tetragonal YMoGe (P4/nmm, tetragonal) by hybrid DFT (HSE06) (remark: doubtful) => enthalpy of formation -0.56 eV atom⁻¹
tetragonal Ba2PtZnN (P4/mmm, tetragonal) by DFT (LDA) (remark: doubtful: it includes the strain energy of another functional's geometry) => enthalpy of formation -0.51 eV atom⁻¹
CsRbPb2I6 (Pmn21) by MACE-MPA-0 (machine-learned potential) => enthalpy of formation -1.18 eV atom⁻¹
CdHgZn3S5 (R3m) by DFT-PBEsol => enthalpy of formation -0.63 eV atom⁻¹
ZrNbGe2Sb2 (P4mm) by hybrid DFT (HSE06) => enthalpy of formation -0.57 eV atom⁻¹
trigonal B6Sb5P (P31m, trigonal) by DFT-PBEsol => enthalpy of formation 0.26 eV atom⁻¹
tetragonal Cu2BrI (P42cm, tetragonal) by rVV10 => enthalpy of formation -0.35 eV atom⁻¹
orthorhombic Mg2CdZn2Se5 (Imm2, orthorhombic) by DFT (r2SCAN) => enthalpy of formation -1.06 eV atom⁻¹